Computed values

1. orthorhombic CdInSbTe (Pmn2₁, no. 31), temperature: 300: DFT-HSE06 HSE06 BTE lattice thermal conductivity κ_L in the best-conducting direction at 300 K 6.06 W/(m K), average isotopically pure lattice thermal conductivity at 300 K (BTE, HSE06) 5.68 W/(m K), fraction of the scattering of heat-carrying phonons arising from four-phonon (4ph) processes in an HSE06 Boltzmann transport calculation at 300 K 16.8 %, phonon mean free path at 50% cumulative lattice thermal conductivity at 300 K (BTE, HSE06) 185.6 nm, lattice thermal conductivity along the a axis at 300 K from the Boltzmann transport equation with HSE06 6.06 W/(m K), κ_ph,b (300 K, HSE06 BTE) 5.09 W/(m K)
2. rhombohedral Ag₂TcCl₆ (R3̄, no. 148): r2SCAN+rVV10 largest atomic magnetic moment 2.00 μ_B, magnetisation μ_0M 0.00 T, E(lowest non-FM order) − E(FM) -16 meV per magnetic atom